crystal & symmetry & case & functional & electronic DOS in a window of about ±0.2 eV centered on the Fermi energy [states/eV per atom] \\
\hline
AuSbPBr & P3m1 & at 0.5 GPa & r²SCAN+D4 & 0.346 \\